DFT results

(001)-oriented Cr3Se4 surface in C2/m, #12, 11.2 Å thick film; r2SCAN (remark: doubtful: it includes the strain energy of another functional's geometry); surface formation energy 1.21 J/m^2
(010)-oriented Sc2TiSiO7 surface in Cm, #8, 13.1 Å thick film; PBEsol (remark: doubtful: it includes the strain energy of another functional's geometry); surface formation energy 1.34 J/m^2
(10-10)-oriented TaGeC2 surface in P63mc, #186, 11.3 Å thick film; PBE (remark: doubtful: it includes the strain energy of another functional's geometry); surface formation energy 1.65 J/m^2
(100)-oriented TiNbO4 surface in I-4m2, #119, 5.9 Å thick film; PBEsol; surface formation energy 0.81 J/m^2
(100)-oriented Ti2SiGe surface in C2/m, #12, 6.5 Å thick film; LDA; surface formation energy 1.31 J/m^2
(100)-oriented ZrTiGeSi3 surface in C2, #5, 6.5 Å thick film; SevenNet-l3i5 (machine-learned potential); surface formation energy 1.42 J/m^2
(111)-oriented AuCu3-type LuGa3 surface, 7.2 Å thick film; r2SCAN; surface formation energy 1.06 J/m^2
(001)-oriented CoCu2 surface in I4/mmm, #139, 5.5 Å thick film; MEAM (force field); surface formation energy 1.40 J/m^2
(001)-oriented B1 potassium fluoride surface, 8.1 Å thick film; PBE+D3; surface formation energy 0.33 J/m^2
(110)-oriented CoPtAuCu surface in Pmm2, #25, 8.9 Å thick film; PBE; surface formation energy 1.27 J/m^2
Na3SbS4 (sodium tetrathioantimonate) in I-43m, #217, (001) surface plane, 7.1 Å thick film; LDA (remark: doubtful: it includes the strain energy of another functional's geometry); surface formation energy 0.41 J/m^2
(11-20)-oriented GaVGe2 surface in P3m1, #156, 6.2 Å thick film; PET-OMat-S (machine-learned potential) (remark: doubtful: the cell's symmetry or starting geometry may have kept it from a lower structure); surface formation energy 0.66 J/m^2
(11-20)-oriented AuCuSn2 surface in P-6m2, #187, 6.5 Å thick film; MACE-MPA-0 (machine-learned potential); surface formation energy 0.61 J/m^2
HfTi2N3 in P-3m1, (10-10) surface, 7.9 Å film; PBEsol; surface formation energy 2.94 J/m^2
(110)-oriented CoAuSb4 surface in P2/m, #10, 12.7 Å thick film; SevenNet-0 (machine-learned potential); surface formation energy 0.43 J/m^2
(100)-oriented BiSbSe3 surface in Pnma, #62, 5.8 Å thick film; PBE; surface formation energy 0.04 J/m^2
(11-20)-oriented Cu2InAlO4 surface in P-3m1, #164, 6.2 Å thick film; MACE-MPA-0 (machine-learned potential); surface formation energy 0.64 J/m^2
orthorhombic NiGe in Pnma, (010) surface, 5.2 Å film; PBEsol; surface formation energy 1.69 J/m^2
(100)-oriented InGa4As5 surface in Imm2, #44, 4.1 Å thick film; PBE; surface formation energy 0.42 J/m^2
(110)-oriented Ti2PdZn surface in P4/mmm, #123, 6.8 Å thick film; rev-vdW-DF2 (remark: doubtful: it includes the strain energy of another functional's geometry); surface formation energy 1.87 J/m^2
GeSc2SeTe3 in Imm2, (010) surface, 8.7 Å film; LDA; surface formation energy 0.46 J/m^2
ZnHgSTe in P3m1, (11-20) surface, 8.6 Å film; PET-OMat-S (machine-learned potential); surface formation energy 0.14 J/m^2
(111)-oriented NiAg3 surface in Pm-3m, #221, 9.0 Å thick film; PBE (remark: doubtful: it includes the strain energy of another functional's geometry); surface formation energy 0.89 J/m^2
(110)-oriented chalcopyrite copper indium selenide surface, 6.2 Å thick film; PBE+D4 (remark: doubtful: it includes the strain energy of another functional's geometry); surface formation energy 0.53 J/m^2